DFT (r2SCAN) gives Li4SeS2 in Cm a density of 2.25 g/cm³ and a cohesive energy of 3.28 eV/atom.
r2SCAN+D4 gives PClF4 in Cmcm a density of 2.39 g/cm³ and an energy above competing phases of 27 meV/atom.
DFT (r2SCAN) predicts that Sr2CrSbO6 in C2/m, No. 12 has a density of 6.04 g/cm³, an energy above competing phases of -34 meV/atom and a cohesive energy of 5.23 eV/atom.
r2SCAN+U predicts that Mg2Mo3O8 in P63mc, No. 186 has a density of 5.41 g/cm³.
DFT (r2SCAN) predicts that U3O6F in P-1, No. 2 has a density of 11.09 g/cm³, an energy above competing phases of 13 meV/atom and a cohesive energy of 7.08 eV/atom.
DFT (r2SCAN) predicts that TiNb2Al in I4/mmm, No. 139 has a density of 6.29 g/cm³, a cohesive energy of 5.50 eV/atom and a states at Fermi level of 0.89 per eV per atom.
In the lab, Fe2O3 (hematite, R-3c) shows a density of 5.26 g/cm³ (specific gravity). r2SCAN+U predicts that Fe2O3 in Pnma, No. 62 has a density of 4.79 g/cm³.
In the lab, Cr2O3 (R-3c) shows a density of 5.21 g/cm³ (corundum). r2SCAN+U predicts that Cr2O3 in R-3c, No. 167 has a density of 5.20 g/cm³ and an energy above competing phases of -156 meV/atom.
r2SCAN+U predicts that MnNbF6 in Fm-3m has a density of 3.17 g/cm³ and an energy above competing phases of 7 meV/atom.
DFT (r2SCAN) gives SrP4O11 in C2, No. 5 a density of 2.70 g/cm³ and a cohesive energy of 5.35 eV/atom.
DFT (r2SCAN) predicts that BaCaSn in F-43m, No. 216 has a density of 3.80 g/cm³ and a cohesive energy of 3.16 eV/atom.
DFT (r2SCAN) predicts that Li2NdTl in Fm-3m, No. 225 has a density of 7.11 g/cm³, an energy above competing phases of -40 meV/atom and a states at Fermi level of 0.20 per eV per atom.
Measurements on K2Pb2O3 (I213) find a density of 5.98 g/cm³ (cubic). DFT (r2SCAN) gives K2Pb2O3 in I213, No. 199 a density of 5.95 g/cm³ and a cohesive energy of 3.69 eV/atom.
DFT (PBE) gives TaOs in Pm-3m, No. 221 a density of 19.02 g/cm³, a cohesive energy of 8.47 eV/atom and a states at Fermi level of 1.27 per eV per atom.
DFT (r2SCAN) gives CsMgBi in P4/nmm a density of 5.26 g/cm³ and a cohesive energy of 2.19 eV/atom.
Experimentally, LaCuS2 (P21/c) has a density of 5.3 g/cm³ (monoclinic, single crystal, X-ray density). DFT (r2SCAN) gives LaCuS2 in P21/c, No. 14 a density of 5.33 g/cm³ and a cohesive energy of 5.13 eV/atom.